Simulation summary

crystal  case  functional  remark  ¹⁴N nuclear quadrupole coupling constant [MHz]
GaN (gallium nitride)  complex of arsenic substituting for nitrogen and iron substituting for gallium, charge +1, spin 2, about C3v symmetry, nucleus: N with 1 Fe at 1.91 Å and 3 Ga at 1.95 to 1.98 Å, 1.91 Å from the atom with the most spin, mean of 3 alike  r²SCAN on HSE06 geometries  may be spin-contaminated; the sign means little, as η is near 1  0.56